Calculations on NH₄Cu(HSeO₃)₂Cl [Pnma] with r²SCAN+U yield a maximum local magnetic moment of 0.72 μ_B, a Js of 0.00 T and an E(lowest non-FM order) − E(FM) of -8 meV per magnetic atom.
Calculations on Ra3Cr2S6 [R-3c] with r²SCAN yield a maximum local magnetic moment of 2.80 μ_B, a Js of 0.00 T and an E(lowest non-FM order) − E(FM) of -21 meV per magnetic atom.
With r²SCAN+rVV10, we obtain for strontium diazenide [I4/mmm] a maximum local magnetic moment of 0.26 μ_B, a Js of 0.00 T, an abs((N_↑ − N_↓)/(N_↑ + N_↓)) at EF of 0.00 % and an E(lowest non-FM order) − E(FM) of -60 meV per magnetic atom.
Calculations on Fe₅Ga₃ [Cmmm] with r²SCAN yield a maximum local magnetic moment of 2.78 μ_B, a Js of 1.50 T, an abs((N_↑ − N_↓)/(N_↑ + N_↓)) at EF of 12 % and an E(lowest non-FM order) − E(FM) of 74 meV per magnetic atom.